Simulation summary

(0001) surface of β-Si<sub>3</sub>N<sub>4</sub> terminated by NH<sub>2</sub> (6.0 nm⁻²) and NH (6.0 nm⁻²), etch step (*N)2(*NH)SiH + HF(g) → (*N)2SiHF···*NH2 (HF adding across the Si-N back bond (to *NH)), simulation cell of 1.50 nm²
functional: transition-state theory on HSE06-D3(BJ)//r²SCAN+rVV10 with a CCSD(T) cluster correction
remark: r2SCAN+rVV10 missed its lab check on barriers; a higher saddle may lie on the way
log10 of the forward rate per vacant site (s⁻¹) from the gas at a reactant partial pressure of 1 Torr and 250 °C: -4.4
log10 of the forward rate per vacant site (s⁻¹) from the gas at a reactant partial pressure of 1 Torr and 600 °C: -1.6
log₁₀ of the surface reaction rate constant k (s⁻¹) from the adsorbed state at 25 °C: -10.8
log₁₀ of the surface reaction rate constant k (s⁻¹) from the adsorbed state at 250 °C: -0.9
log₁₀ of the surface reaction rate constant k (s⁻¹) from the adsorbed state at 600 °C: 4.4

H-terminated InN(0001) apart from the reaction site, reaction NH3(g) + CH3* → NH2* + CH4(g) (exchange with a surface group; the molecule's H atom bonds to the surface group's C atom, and the rest of the molecule stays on the surface) at a surface In atom, fractional H surface coverage 0.75, In-H at a neighbouring site, slab supercell with 1.30 nm² surface area per side
functional: HSE06-D3(BJ)//r²SCAN+rVV10
remark: not checked against measurements
activation barrier relative to the adsorbed state: 1.48 eV
transition-state energy relative to the separated reactants: -0.14 eV
reverse activation energy from the adsorbed products: 0.98 eV

SiOCH model surface of methylated a-SiO<sub>2</sub> (2.8 Si-CH<sub>3</sub>/nm², 1.4 OH/nm²), (tert-butylimido)tris(dimethylamido)tantalum adsorbed, A = 1.45 nm² per cell
functional: transition-state theory on optB88-vdW//r²SCAN+rVV10
remark: not checked against measurements; one patch of a glass that a learned potential made; the slab may have a lower form
molecular desorption activation energy from the local Arrhenius slope at 250 °C: 1.13 eV
log10 k<sub>des</sub> (k<sub>des</sub> in s⁻¹) for desorption of the intact molecule at 150 °C: 8.5
log10 k<sub>des</sub> (k<sub>des</sub> in s⁻¹) for desorption of the intact molecule at 250 °C: 11.1
log10 k<sub>des</sub> (k<sub>des</sub> in s⁻¹) for desorption of the intact molecule at 350 °C: 12.9

gas-phase dissociative electron attachment e⁻ + GeEtCl2 → GeCl2⁻ + C2H5
functional: PBE0-D3(BJ)//ωB97X-D3(BJ)
remark: not checked against measurements
E<sub>th</sub> (thermochemical, 0 K): -0.28 eV

amorphous-phase InGaZnO<sub>4</sub>, O atom (bonded to 2 In and 1 Ga; 2.79 Å from the defect) at an O vacancy (charge 0; the missing O was bonded to 1 In, 1 Ga and 1 Zn; nearest metals Ga at 1.7 Å, Zn at 1.8 Å, In at 2.4 Å, Zn at 3.2 Å and In at 3.4 Å)
functional: LAK on r²SCAN geometries
remark: such values missed their lab check; a learned potential made the glass
¹⁷O quadrupole coupling C_Q (eQV_zz/h): 4.64 MHz

rutile TiO<sub>2</sub>, point defect Sr<sub>Ti</sub>
functional: DD-RSH-CAM
remark: a further charge may be stable
maximum stable charge state: 0.00 e
minimum stable charge state: -2 e

aqueous Si(OH)3-CH(SiH3)2, before any attack on the bond shown by the dash
functional: B3LYP-D4/C-PCM
interatomic distance r(Si-C) for the bond to the departing group: 1.846 Å

gas-phase reaction Al(CH3)2I → Al(CH2)I + CH4
functional: PBE0-D3(BJ)
abs(ν<sub>imag</sub>) at the TS: 1268 cm-1
d(C–H) at the transition state for the bond being cleaved: 1.67 Å
d(Al–C) at the transition state for the bond being cleaved: 2.18 Å
length of the forming C-H bond in the transition state: 1.335 Å

AbA-BcB-CbC-BaB-stacked 4-layer WSe<sub>2</sub>, stacking listed bottom to top, anions in uppercase
functional: rev-vdW-DF2
remark: not checked against measurements
valence band maximum with respect to the top-surface vacuum level: -5.156 eV
conduction band minimum relative to the top vacuum level: -4.074 eV

clean (110)-oriented RuAl surface, surface Ru atom (bonded to 6 Al and 4 Ru, and to O of the adsorbate; level with the adsorbate-free surface's top heavy atom) beside intact adsorbed Si(OEt)4, adsorbed at an areal density of 1.00/nm²
functional: r²SCAN+rVV10
remark: at best metastable, as a reacted form is lower
shortest Ru–Al bond length: 2.55 Å
d<sub>max</sub>(Ru–Al): 2.63 Å
Ru-Ru bond length (min): 2.92 Å
longest Ru–Ru bond: 3.10 Å
bond length between surface Ru and adsorbate O: 2.23 Å

SiH<sub>2</sub>OC(CH<sub>3</sub>)(CHC(CH<sub>3</sub>)(O))* → acac* + SiH<sub>2</sub>* on Ir(211), acac: acetylacetonate
functional: harmonic transition-state theory on optB88-vdW//rev-vdW-DF2
remark: the same calculation in rev-vdW-DF2 missed its lab check on barriers; the saddle has no imaginary mode on a rigid slab; the barrier may be too low, as DFT didn't follow the whole path
300 °C reverse rate constant per site at unit coverages, log10(k/s⁻¹): 5.4

clean (-111) surface of monoclinic HfO<sub>2</sub>, ordered monolayer of the amine C10H6F17N (R-NH2 → RNH2*, R = 1H,1H,2H,2H-perfluorodecyl), Γ = 2.29 molecules nm⁻², 1/cell
functional: rev-vdW-DF2
remark: this kind of calculation missed its lab check; such changes were mostly too negative
vacuum level shift ΔE<sub>vac</sub> on coating, excluding band bending: -0.65 eV